{"formula": "reaction NiCp2(g) + 5 H2(g) → Ni(s) + 5 C2H4(g)", "xc": "rev-vdW-DF2", "remark": "this method missed its lab check, putting depositions too far uphill", "electronic reaction energy [eV]": -1.14, "reaction free energy with each gas at 1 bar (200 °C) [eV]": -0.53, "reaction free energy with each gas at 1 bar (300 °C) [eV]": -0.55, "reaction free energy with each gas at 1 bar (400 °C) [eV]": -0.55}
{"formula": "α-cristobalite SiO2(101) with 4.9 single silanols per nm²", "case": "band of the Si-O stretch of OH bonded to Hf and Si (one mode per cell) at the reacting site after the step O-HfBr3* + NH3 → O-HfBr2(NH2)* + HBr (earlier: HfBr4 binds at O-H and loses Br as HBr), 1.6 nm² cell", "xc": "rev-vdW-DF2", "remark": "such values missed their lab check in r2SCAN+rVV10; the product may have lower forms", "harmonic wavenumber [cm-1]": 800}
{"formula": "sapphire (aluminum oxide)", "case": "Mo_i defect, charge +1, spin 1/2, about Ci symmetry, nucleus: Al with 6 O at 1.84 to 1.97 Å, 3.69 Å from the atom with the most spin, mean of 2 alike", "xc": "PBEsol on HSE06 geometries", "remark": "the isotropic part lacks core polarization", "isotropic ²⁷Al hyperfine coupling a [MHz]": 11.1, "axial ²⁷Al hyperfine coupling b (A∥ = a + 2b) [MHz]": 0.88}
{"formula": "Si3N4/Al0.25Ga0.75N structure with polar interfaces", "case": "N vacancy (charge -1; 0.8 Å into the Al0.25Ga0.75N from the interface at the N face (000-1) of Al0.25Ga0.75N; nearest its centre are Si at 1.6 Å, Ga at 1.8 Å and Ga at 1.8 Å) in a stack", "xc": "PBEsol on HSE06 geometries", "remark": "atoms' shifts narrowly missed their lab check; one small model of the interface", "initial-state N 1s binding-energy shift caused by the defect (one atom 3.0 Å from the defect's centre) [eV]": -0.25, "initial-state N 1s binding-energy shift caused by the defect (one atom 3.1 Å from the defect's centre) [eV]": -0.64, "initial-state Ga 2p binding-energy shift caused by the defect (one atom 3.1 Å from the defect's centre) [eV]": -0.44, "initial-state N 1s binding-energy shift caused by the defect (one atom 3.2 Å from the defect's centre, the 3rd highest in value of 3 sorts there) [eV]": -0.56, "initial-state N 1s binding-energy shift caused by the defect (one atom 3.2 Å from the defect's centre, the 2nd highest in value of 3 sorts there) [eV]": -0.48, "initial-state N 1s binding-energy shift caused by the defect (one atom 3.2 Å from the defect's centre, the highest in value of 3 sorts there) [eV]": -0.42}